Computed values

SrLaAgIn(110) surface (space group No. 216), 8.2 Å film; DFT (PBEsol); electron work function 3.18 eV
Pt5PdCu6(001) surface (space group No. 10), 13.0 Å film; PBEsol+DMFT; maximum long-time d-shell magnetic moment in the paramagnetic phase 0.040 μ_B; largest instantaneous d-shell moment m_inst 0.646 μ_B; mass enhancement m*/m 1.004
zircon-type scandium vanadate(110) surface (space group No. 141), 9.6 Å film; DFT (PBEsol); ionization potential (IP) 7.76 eV
MnCr2Se4 (space group P-1), neutral Mn vacancy, 28-atom cell; hybrid DFT (HSE06) (remark: doubtful: the moment doesn't fit the electron count, so bands are partly filled on this k-mesh); calculated width of the largest electronic gap close to E_F 0.977 eV; calculated energy of the lowest unoccupied state relative to the highest occupied state 0.000 eV; total spin moment per cell 3.5 μ_B; max. atomic spin moment m_s 4.363 μ_B